Computed values

formula, system, theory, remark, IR band intensity per simulation cell (sum over both field directions parallel to the surface) [km/mol]
β-Si3N4(0001) functionalized with NH2 at 6.0/nm² and NH at 6.0/nm², "band of the symmetric N-H stretch of weakly hydrogen-bonded NH2 bonded to Hf and Si (one mode per cell) at the reacting site after the step N-Hf(NH2)(NEtMe)2* + NH3 → N-Hf(NH2)2(NEtMe)* + HNEtMe (earlier: Hf(NEtMe)4 binds at N-H and loses NEtMe as HNEtMe, then NH3 replaces the grafted group's NEtMe with NH2, releasing HNEtMe), computational cell 1.5 nm² in area", PBEsol, "not checked against measurements; the product may have lower forms; rough, from few k-points", 30